Calculated properties

According to r2SCAN+SOC, Au2ZnSiS4 [Pmn2_1, no. 31] has a theoretical band gap of 1.79 eV.
At the r²SCAN level, Sr7CaAs4 [R3m, no. 160] shows a density of states within about 0.4 eV of the Fermi level of 0.482 states/eV per atom.
At the vdW-DF3-opt2 level, Ag3TlTiS4 [P-43m] shows a volume of 25.4 Å³/atom.
At the LDA level, MnFeAl2 [P4/mmm, no. 123] shows a volume of 11.6 Å³/atom.
According to revTPSS, Zn2CdHgS3Se [Amm2] (+2.25% biaxial strain in the (100) plane) has a theoretical band gap of 0.50 eV.
At the GGA-PBEsol level, BaRh2GaAs [I4mm, no. 107] ((100) in-plane biaxial strain of +0.5%) (remark: without LO-TO splitting) shows a top optical phonon of 265 cm-1.
According to LDA, W2P3 [P63/mmc] has a density of states within about 0.2 eV of the Fermi level of 0.773 states/eV per atom.
According to DD-RSH-CAM, MgZn3F8 [Immm, no. 71] has a theoretical smallest direct gap of 11.64 eV.
At the LDA level, Li3LaP2 [P-3m1] shows a theoretical band gap of 0.44 eV.
According to HSE06, La2AgAu [R-3m, no. 166] has a volume of 31.2 Å³/atom.
According to r²SCAN, H8PNF2 [F-43m, no. 216] has a density of 1.656 g/cm³, a mean distance to the nearest neighbour of 1.333 Å, a lattice constant a of 7.148 Å, a mean distance from N to its 4 nearest neighbours of 1.035 Å and a mean distance from P to its 4 nearest neighbours of 1.418 Å.
At the HISS level, Li5H4F [R-3m, no. 166] shows a theoretical band gap of 5.36 eV.